First-principles data

With PET-OMAD-S+D3(BJ) (machine-learned potential), we obtain for CaCdF₄ [P4/mmm, no. 123] (+1.6% biaxial strain in the (100) plane, other dimensions held) a lowest optical phonon at the zone centre (negative if imaginary) of 96.73 cm⁻¹. Calculations on FeAu₃ [Pm3̄m, no. 221] with DFT-PBEsol (remark: not the ground state) yield a lowest optical phonon at the zone centre (negative if imaginary) of 74.73 cm⁻¹.